Formula, Symmetry, System, Theory, Remark, Result
monoclinic ZrO2, P21/c, "substitutional ruthenium on the zirconium site (Ru(Zr)), M_tot = 1 μ_B at q = -1, M_tot = 0 μ_B at q = -2", DD-r²SCAN, such values missed their lab check, "Eem^vert (e⁻ capture, initial q = -1) 0.70 eV; Franck-Condon photoionization energy for electron release from charge -2 2.52 eV"
gaseous SbFCl2, -, name: dichlorofluoroantimony, ωB97M-V without VV10//ωB97X-D3(BJ), not checked against measurements, rotationally averaged electronic polarisability in the static limit 10.0 Å^3
gas-phase reaction Ti(NMe2)3(OtBu) → Ti(NMe2)2(OtBu) + NMe2, -, -, PBE0-D3(BJ), not checked against measurements, BDE at 298 K 308.4 kJ/mol; entropy of reaction at 298 K and 1 bar 199 J/(mol K)
low-density amorphous structure of InGaZnO4 at 4.75 grams per cubic centimetre, -, "O atom (bonded to 2 In and 1 Ga; 3.41 Å from the defect) at an O vacancy (charge +2; the missing O was bonded to 2 In and 1 Ga; nearest metals Ga at 2.0 Å, In at 2.4 Å, Zn at 2.8 Å, Ga at 2.8 Å and In at 2.8 Å)", LAK on r²SCAN geometries, "such values missed their lab check; a learned potential made the glass; includes a lasting rearrangement of the glass; the sign means little, as η is near 1", C_Q (e²qQ/h) of ¹⁷O -4.10 MHz
an O vacancy near the interface of amorphous Al2O3 on β-Ga2O3(-201), -, "6.0 Å into the β-Ga2O3 from interface 1, total charge 0, reaction: the O vacancy + H2 → 2 H on its cations", HISS, one path at one site in one model; the H2 is bound to the site; not checked against measurements, "ETS relative to neutral site + H2(g) 2.78 eV; EFS − E(site⁰) − E(H2, gas) 0.65 eV"
gas-phase reaction SiCl(CH3)3 + B(OH)(OSiH3)2 → Si(CH3)3(OB(OSiH3)2) + HCl, -, second reactant: a molecular model of boron's hydroxyl; surface modeled: silica, transition-state theory with Eckart tunneling on ωB97M-V//ωB97X-D3(BJ), not checked against measurements, log10 of the per-collision reaction probability at 100 °C in the high-pressure limit -22.7; log10 of the per-collision reaction probability at 200 °C in the high-pressure limit -19.2; log10 of the per-collision reaction probability at 300 °C in the high-pressure limit -16.9; log10 of the per-collision reaction probability at 400 °C in the high-pressure limit -15.3
adsorbate-free Ru(0001) surface, -, "ordered monolayer of the phosphonic acid C4H11O3P (R-PO(OH)2 → RPO3H* + ½ H2, R = butyl), grafting density 4.54 molecules/nm², 2 per simulation cell", rev-vdW-DF2, this kind of calculation missed its lab check, "monolayer height, measured from the uncoated surface's highest atom to the molecules' highest atom with H omitted 7.1 Å"
a parallel bilayer of PtS2 midway between AbC AbC and AbC BcA stacking, -, "sites lettered from the bottom, anions in capitals", HSE06-D3(BJ) on r²SCAN+rVV10 geometries, "not checked against measurements; sensitive to the layer spacing, which this method didn't relax", stacking energy relative to AbC AbC 71.40 meV per unit cell
PtAl2, Fm-3m, "shear displacement of 1/2[1-10] across the (110) slip plane, slip between atomic layers separated by 2.09 Å", r2SCAN, -, modulus of the Burgers vector for this slip 4.176 Å
wurtzite GaN, -, "complex formed by a hydrogen interstitial and substitutional fluorine on the nitrogen site (H(i)–F(N)), charge +1, atom: N with 4 Ga at 1.91 to 1.97 Å, 3.3 Å from the defect", r2SCAN, -, net Bader charge on N in the ground state -1.60 e; Bader charge difference Δq of N (defective minus pristine crystal) 0.01 e
(0001)-oriented α-quartz (SiO2) with surface fluorine at an areal density of 9.7 atoms/nm², -, "etch step (*O)2SiF2 + CF4(g) → (*O)SiF3 + *OCF3 (CF4 breaking the Si-O back bond), simulation cell of 1.44 nm²", r²SCAN+rVV10, this method missed its lab check on barriers, activation energy from the adsorbed state 3.77 eV; relative TS energy (separated reactants = 0) 3.55 eV; reverse activation barrier 2.20 eV; ΔE‡_overall (maximum of Ej − Ei with state j after state i) 3.77 eV
outward diffusion of B at the Ru/Si-terminated CsCl-type RuSi(110) surface, -, "1.4 × 10¹⁴ B atoms/cm², migration from the most favorable site 2.15–4.3 Å deep to the most favorable one no deeper than 2.15 Å", BEEF-vdW + harmonic transition-state theory on rescaled rev-vdW-DF2 geometries and vibrations, not checked against measurements, lg(k/s⁻¹) at 200 °C -10.5; lg(k/s⁻¹) at 300 °C -6.4; lg(k/s⁻¹) at 400 °C -3.5
CaTiO3 (perovskite) with vacancy concentrations of 1/8 V_Ti and 2/8 V_O per formula unit, -, "most stable of the configurations tested, unstressed", HSE06 on r²SCAN+rVV10 geometries, not checked against measurements, energy relative to 0.875 perovskite CaTiO3 + 0.125 rock-salt CaO 387.3 meV per formula unit
"indium-doped bulk AlN in the graphite-like hexagonal phase (sheets held planar, 8.33% doping on a cation basis, dopants filling neighboring sheets one by one)", -, "no applied stress or strain, modeled with an Al44In4N48 cell", LDA, not checked against measurements, total energy difference with respect to the wurtzite phase 240.6 meV per formula unit
bcc Ta, -, indium substitutional (In(Ta)), r2SCAN, the same calculation in PBEsol missed its lab check, "Ω_rel 3.0 Å^3; formation energy sensitivity to equibiaxial tensile strain in the (110) plane, ∂E_form/∂ε -36 meV/%; formation energy change per unit tensile strain under [100] uniaxial stress -9 meV/%"
gas-phase reaction (CH3)3CNH2 → CH3C(CH2)CH3 + NH3, -, -, ωB97M(2)//PBE0-D3(BJ), the same calculation in ωB97M-V missed its lab check on main-group barriers, Eyring activation enthalpy at 298 K (single step) 291.2 kJ/mol